Simulation summary

Q: What does r2SCAN+rVV10 give for the reaction O-H* + O-AlMe2* → (O)2AlMe* + CH4 (later ligand exchange; following O-H* + AlMe3 → O-AlMe2* + CH4; the grafted Al is bonded to one O and one OH of the surface) on α-cristobalite SiO2(101) with a single-silanol density of 4.9 nm⁻² (computational cell spanning 1.63 nm^2)?
A: The saddle-point distance R(H···C) of the bond formed in the reaction is 1.54 angstrom, the saddle-point distance R(Al···O) of the bond formed in the reaction is 1.90 angstrom, the TS bond length of the scissile O-H bond is 1.15 angstrom, the TS bond length of the scissile Al-C bond is 2.06 angstrom and the lower bound on the imaginary frequency of the transition state is 1015 cm-1.

Q: What does r2SCAN+rVV10 give for the reaction Pt(MeCp)Me3 → C9H15Pt* + H* (dissociative adsorption) on unpassivated Pt(111) surface (1.07 nm² simulation cell) (remark: its electronic state is in doubt)?
A: The TS bond length of the H–C bond that is cleaved is 1.43 angstrom and the lower bound on the imaginary frequency of the transition state is 882 cm-1.